First-principles data

Q: What does r2SCAN give for Ti5Cu3 [P4/mmm]?
A: The formation energy from the elements is -0.10 eV per atom.